Crystal, Symmetry, Case, Theory, Remark, Surface energy [J/m^2]
NiAuIn2, P-3m1, "(10-10) surface, 10.8 Å film", PBEsol, -, 0.92
Au2Al, Fm-3m, "(110) surface, 12.7 Å film", HSE03, doubtful: it includes the strain energy of another functional's geometry, 0.87
Pb5SnS4Se2, P-3m1, "(10-10) surface, 7.3 Å film", HSE06, doubtful: it includes the strain energy of another functional's geometry, 0.27
CoSrTeO₅, C2/c, "(010) face, thickness t = 9.4 Å", SevenNet-l3i5 (machine-learned potential), -, 1.39